Computed values

With HISS, we obtain for oxygen-vacancy–sulfur complex near the interface of an amorphous Al2O3 film on amorphous InGaZnO4 (a-Al2O3 side of interface 2, d = 0.4 Å) (remark: one site in one model; shallow levels aren't counted; includes a wider rearrangement of the stack; its depth differs with its charge) a stable charge state at the VBM of amorphous InGaZnO4 of 4 e and a q at EF = E_CBM of amorphous InGaZnO4 of 0.00 e.
Calculations on a-SiO2/a-InGaZnO4 interface with a nearby oxygen vacancy (a-InGaZnO4 side of interface 1, d = 2.2 Å) with TASK (remark: one site in one model; shallow levels aren't counted; a lower structure may be missing) yield a stable charge state at the VBM of amorphous InGaZnO4 of 2 e and a q at EF = E_CBM of amorphous InGaZnO4 of 0.00 e.
With HSE06, we obtain for a-HfO2/a-InGaZnO4 interface with a nearby oxygen vacancy (6.3 Å from interface 1 in a-InGaZnO4, coordinated by 2 Ga and 1 In) (remark: one site in one model; shallow levels aren't counted; a nearby site is lower; a lower state of another sort isn't counted; includes a wider rearrangement of the stack; a lower structure may be missing) a stable charge state at the VBM of amorphous InGaZnO4 of 2 e and a q at EF = E_CBM of amorphous InGaZnO4 of 0.00 e.